At the r2SCAN level, Sn2In5Mg5 in C2/m shows a C11 of 71.1 GPa, a C12 of 30.3 GPa, a C13 of 40.6 GPa, a C22 of 75.3 GPa, a C23 of 35.8 GPa and a C33 of 65.1 GPa.
At the r2SCAN level, In2ZnRh in P6_3/mmc shows a C11 of 179 GPa, a C12 of 107 GPa, a C13 of 63.5 GPa, a C33 of 203 GPa and a C44 of 44.8 GPa.
According to r2SCAN, NaPTeO5 in P-1 has a mean Bader charge on sodium atoms of 0.90 e, a mean Bader charge on phosphorus atoms of 3.86 e, a mean Bader charge on tellurium atoms of 2.50 e and a mean Bader charge on oxygen atoms of -1.45 e.
At the HSE06 level, BiMg30CoO32 in P4/mmm shows a theoretical electronic band gap of 2.5 eV.
According to r2SCAN, In5Zn in P-6m2 has a mean Bader charge on zinc atoms of -0.07 e and a mean Bader charge on indium atoms of 0.01 e.
At the r2SCAN level, MnSb3 in Pnma shows an average Bader volume of Mn of 14.4 Å3 and an average Bader volume of Sb of 32.1 Å3.
At the r²SCAN+U level, Mn2LaSrO6 in I-42m shows a magnetization M of 0.7 Bohr magnetons per atom.
At the r²SCAN+rVV10 level, WPdCs2Se4 in Fddd shows a Vzz at the Se nucleus of -9.08 ×10²¹ V/m² and a ηQ(Se) of 0.67.
At the r²SCAN+rVV10 shifted to the HSE06 gap level, Rb2CeAg2S4 in C2/m shows a n(0) of 2.39, a high-frequency dielectric constant of 5.73, an index of refraction at 589 nm of 2.84, a long-wavelength birefringence of 0.324, a Δn(589 nm) of 0.808 and a direct absorption edge (α = 1 μm⁻¹) of 1.70 eV.
At the r2SCAN level, Ti4C2SbSe in P-6m2 shows a real part of the dielectric constant at a wavelength of 633 nm of -2.5 and an imaginary relative permittivity (2nk) at 633 nm of 17.
At the r2SCAN level, Sr3Pt2Ge2 in Immm shows a DOS at the Fermi level (SOC included) of 0.64 per eV per atom.
According to r²SCAN shifted to the HSE06 gap, RbBiGeO4 in P21/m has a refractive index n in the crystallographic c direction at λ = 589 nm of 1.84, a RI at 589 nm (along b) of 1.85 and a refractive index at 589 nm normal to the bc plane of 1.91.
At the r²SCAN+rVV10 level, CeLa2Cs2Se6 in C2/m shows a mean Bader charge on cesium atoms of 0.80 e, a mean Bader charge on lanthanum atoms of 1.85 e, a mean Bader charge on cerium atoms of 1.87 e and a mean Bader charge on selenium atoms of -1.20 e.
According to r2SCAN, Ti3P in I-4 has a mean Bader charge on titanium atoms of 0.72 e and a mean Bader charge on phosphorus atoms of -2.17 e.
According to r2SCAN, Al2PtSrGe in I4mm has a shear modulus of elasticity of 49.9 GPa, a Young's modulus E of 126 GPa, a Poisson's ratio of 0.26, a crystallographic density Dx of 6.75 g/cc, a bulk modulus −V(∂P/∂V) of 87.0 GPa and a universal anisotropy of 0.12.
According to r²SCAN+U+rVV10, PdNiCl6 in P-31c has an enthalpy of formation of -0.7 eV/atom.